DFT results

[r²SCAN] Ti₄Ru intermetallic (R-3m, No. 166), (11-20) face, 6.6 Å slab: WF = 4.34 eV
[HSE06] Pb7 Se1 Te6 (P-1, No. 2), Se_Te[0] (site 2 of 3), supercell of 28 atoms: theoretical largest energy gap near the Fermi level = 1.091 eV, theoretical energy gap between occupied and unoccupied states = 1.091 eV
[r²SCAN] purple plague (AuAl2) (Fm-3m), Ag substituting for Al, 1 in 32 (remark: doubtful): substitutional energy = 1.16 eV
[r²SCAN] VFe₂Zn₃ intermetallic (P4/mmm, No. 123): a = 2.550 angstrom, lattice parameter c = 11.82 angstrom, volumetric mass density = 7.754 g/cc, average nearest-neighbor distance ⟨d_NN⟩ = 2.550 angstrom, mean nearest-neighbour (NN) distance of iron for a coordination number of 12 = 2.614 angstrom
[evGW0@r²SCAN] Be2Zn2Te3S (Cm): theoretical band gap = 2.23 eV
[HSE06] vanadium tungsten boride VW₃B₈ (P6/mmm, No. 191): density of electronic states g(E) within roughly 0.4 eV on either side of the Fermi level = 0.393 states/eV per atom
[vdW-DF] VInF3 (C2/m), (110) surface, 11.1 Å film: maximum site-projected spin moment = 2.324 μB
[HISS] In1 Sb1 Se1 (Pm, No. 6), 2D form, 1L (remark: doubtful): ionization energy = 5.86 eV